We ran HSE06 on r2SCAN+rVV10 geometries on a substrate-free HfO2 film 4 cation layers thick, cut parallel to the (110) plane of the non-polar Pbcn crystal (clean slab, indexed to a 4.9 × 5.7 × 5.2 Å bulk cell) (remark: not checked against measurements; the k-mesh can miss a band edge) and found that its mean electron affinity χ of the two faces, referenced to the bulk conduction band minimum is 1.28 eV. When a free-standing rock-salt (Fm-3m) GaN(100) slab with 5 cation layers (clean surface) is calculated with one-shot HSE06 on r2SCAN+rVV10 orbitals and geometries (remark: not checked against measurements; the k-mesh can miss a band edge), the mean electron affinity χ of the two faces, referenced to the bulk conduction band minimum is 3.55 eV.